Calculated properties

According to PBE, Pd7Se2 (space group P21/c) (-2.4% biaxial strain in the (010) plane) has a calculated band-gap energy of 0.00 eV. At the GW (G0W0 from LDA) level, Cu2O (space group Pn-3m) (+1.5% uniaxial strain along [111]) shows a calculated band-gap energy of 1.35 eV. As measured, unstrained Cu2O (Pn-3m) has a band gap of 2.2 eV (0 K).